Computed values

a vacancy of O at the 180° domain wall on (010) in polar orthorhombic (Pca21) HfO2, with the tetragonal pattern reversed and the polar layers in register, which is locally Pbca, at +1% biaxial strain across the polar axis, charge +2, defect at (0.25, 0.25, 0.25) of the non-polar parent's cell, 4-fold O site, one defect per 53 Å² of wall, wall moving with oxygen crossing the cation plane
functional: LDA on r2SCAN+rVV10 geometries
remark: not checked against measurements; uncorrected for its images' field, which can attract the wall
barrier to the wall stepping through the defect in the more favourable direction: 1.204 eV
Eb (wall step through the defect, harder direction): 1.247 eV
overall activation energy for the domain wall to cross the defect, easier direction: 1.296 eV
overall barrier to wall passage through the defect, higher-barrier direction: 1.297 eV

Mg-for-Al substitution at the (10-10) 180° domain wall of wurtzite-structure AlN, IDB* zigzag inversion boundary, net charge -1 on the defect, defect density on the wall 1 per 185 Å², wall moving as a whole flat front
functional: LDA on r2SCAN+rVV10 geometries
remark: not checked against measurements; uncorrected for its images' field, which can attract the wall
barrier to the wall stepping through the defect in the more favourable direction: 5.431 eV
Eb (wall step through the defect, harder direction): 5.635 eV
overall activation energy for the domain wall to cross the defect, easier direction: 5.881 eV
overall barrier to wall passage through the defect, higher-barrier direction: 5.881 eV

N in place of O at the 180° domain wall on (010) in polar orthorhombic (Pca21) HfO2, with the tetragonal pattern reversed and the polar layers in register, which is locally Pbca, charge -1, defect at (0.25, 0.25, 0.25) of the non-polar parent's cell, 4-fold O site, one defect per 53 Å² of wall, wall moving with oxygen crossing the cation plane
functional: LDA on r2SCAN+rVV10 geometries
remark: not checked against measurements; uncorrected for its images' field, which can attract the wall
barrier to the wall stepping through the defect in the more favourable direction: 0.865 eV
Eb (wall step through the defect, harder direction): 0.879 eV
overall activation energy for the domain wall to cross the defect, easier direction: 0.943 eV
overall barrier to wall passage through the defect, higher-barrier direction: 0.948 eV

Zr in place of Hf at the 180° domain wall on (100) in polar orthorhombic (Pca21) HfO2, with the tetragonal pattern kept and the polar layers in register, charge 0, defect at (0, 0, 0) of the non-polar parent's cell, one defect per 51 Å² of wall, wall moving with oxygen staying in its cation tetrahedron
functional: LDA on r2SCAN+rVV10 geometries
remark: not checked against measurements; the fixed cell favours places midway through a step; depends on the cell's width
barrier to the wall stepping through the defect in the more favourable direction: 0.260 eV
Eb (wall step through the defect, harder direction): 0.260 eV
overall activation energy for the domain wall to cross the defect, easier direction: 0.323 eV
overall barrier to wall passage through the defect, higher-barrier direction: 0.324 eV

Ga-for-Zn substitution at the (11-20) 180° domain wall of wurtzite-structure ZnO, armchair-type IDB, defect with net charge +1e, defect coverage of one per 116 Å², planar wall displacement
functional: LDA on r2SCAN+rVV10 geometries
remark: not checked against measurements; uncorrected for its images' field, which can attract the wall
barrier to the wall stepping through the defect in the more favourable direction: 1.030 eV
Eb (wall step through the defect, harder direction): 1.030 eV
overall activation energy for the domain wall to cross the defect, easier direction: 1.073 eV
overall barrier to wall passage through the defect, higher-barrier direction: 1.074 eV

P in place of N at the 180° domain wall on (21-30) in wurtzite AlN, an IDB* with a kink every 2½ cells, whose step moves those kinks, charge 0, one defect per 82 Å² of wall
functional: PBEsol on r2SCAN+rVV10 geometries
remark: not checked against measurements
barrier to the wall stepping through the defect in the more favourable direction: 0.743 eV
Eb (wall step through the defect, harder direction): 0.759 eV
overall activation energy for the domain wall to cross the defect, easier direction: 1.147 eV
overall barrier to wall passage through the defect, higher-barrier direction: 1.186 eV
DW migration barrier, defect-free, same wall area: 0.940 eV

tetragonal BaTiO3 with an oxygen vacancy at a 180° domain wall on the (100) plane, a and b fixed to the SrTiO3 lattice, q = +2, defect site (0, 0.5, 0.5) in the paraelectric reference cell, 65 Å² of wall per defect, wall kept planar as it moves
functional: r2SCAN+rVV10
remark: not checked against measurements; uncorrected for its images' field, which can attract the wall
barrier to the wall stepping through the defect in the more favourable direction: 0.248 eV
Eb (wall step through the defect, harder direction): 0.279 eV
overall activation energy for the domain wall to cross the defect, easier direction: 0.337 eV
overall barrier to wall passage through the defect, higher-barrier direction: 0.337 eV

aluminum substituted on the hafnium site at the 180° domain wall on (110) in ferroelectric Pca2_1 HfO2, with the tetragonal pattern reversed and the polar layers in register, charge -1, defect at (0, 0, 0) of the non-polar parent's cell, one defect per 73 Å² of wall, wall moving with oxygen crossing the cation plane
functional: LDA on r2SCAN+rVV10 geometries
remark: not checked against measurements; depends on the cell's width; a lower path may be missing; uncorrected for its images' field, which can attract the wall
barrier to the wall stepping through the defect in the more favourable direction: 0.236 eV
Eb (wall step through the defect, harder direction): 0.370 eV
overall activation energy for the domain wall to cross the defect, easier direction: 0.382 eV
overall barrier to wall passage through the defect, higher-barrier direction: 0.440 eV

bismuth substituted on the hafnium site at the 180° domain wall on (010) in ferroelectric Pca2_1 Hf0.5Zr0.5O2, X2^- mode changes sign across the DW, polar layers unshifted (locally Pbca), [001] layered cation ordering, q = -1, site (0, 0, 0) in the nonpolar reference cell, 1 defect/53 Å² of DW, DW motion by O shifts across the cation plane
functional: r2SCAN on r2SCAN+rVV10 geometries
remark: not checked against measurements; uncorrected for its images' field, which can attract the wall
barrier to the wall stepping through the defect in the more favourable direction: 0.845 eV
Eb (wall step through the defect, harder direction): 0.911 eV
overall activation energy for the domain wall to cross the defect, easier direction: 0.848 eV
overall barrier to wall passage through the defect, higher-barrier direction: 0.920 eV

a vacancy of N at the 180° domain wall on (21-30) in wurtzite AlN, an IDB* with a kink every 2½ cells, whose step moves those kinks, charge +1, one defect per 123 Å² of wall
functional: PBEsol on r2SCAN+rVV10 geometries
remark: not checked against measurements; uncorrected for its images' field, which can attract the wall
barrier to the wall stepping through the defect in the more favourable direction: 0.793 eV
Eb (wall step through the defect, harder direction): 0.796 eV
overall activation energy for the domain wall to cross the defect, easier direction: 1.610 eV
overall barrier to wall passage through the defect, higher-barrier direction: 1.610 eV

La in place of Hf at the 180° domain wall on (010) in polar orthorhombic (Pca21) HfO2, with the tetragonal pattern reversed and the polar layers in register, which is locally Pbca, charge -1, defect at (0, 0, 0) of the non-polar parent's cell, one defect per 106 Å² of wall, wall moving with oxygen crossing the cation plane
functional: PBEsol on r2SCAN+rVV10 geometries
remark: not checked against measurements; uncorrected for its images' field, which can attract the wall
barrier to the wall stepping through the defect in the more favourable direction: 1.483 eV
Eb (wall step through the defect, harder direction): 1.584 eV
overall activation energy for the domain wall to cross the defect, easier direction: 1.607 eV
overall barrier to wall passage through the defect, higher-barrier direction: 1.683 eV

B-for-Al substitution at the (21-30) 180° domain wall of wurtzite-structure AlN, IDB* kinked at intervals of 2½ cells, wall step carried by those kinks, -2% equibiaxial strain normal to P, charge 0, areal defect density on the wall of 1 per 81 Å²
functional: PBEsol on r2SCAN+rVV10 geometries
remark: not checked against measurements
barrier to the wall stepping through the defect in the more favourable direction: 0.870 eV
Eb (wall step through the defect, harder direction): 0.875 eV
overall activation energy for the domain wall to cross the defect, easier direction: 1.448 eV
overall barrier to wall passage through the defect, higher-barrier direction: 1.448 eV
DW migration barrier, defect-free, same wall area: 1.161 eV